K3Na2AlO4 (space group P4_2/nnm, no. 134)
functional: GGA-PBE
total magnetic moment per atom: 0.00 μB per atom

Sn in Cu at 400 °C and −0.5 GPa
functional: LDA
remark: positive pressure is hydrostatic tension
E_bind(sol–vac): 0.459 eV
impurity relaxation volume: 10.2 Å^3
frequency prefactor: 3.41 THz
log10 of the impurity diffusion coefficient in cm² s⁻¹: -15.61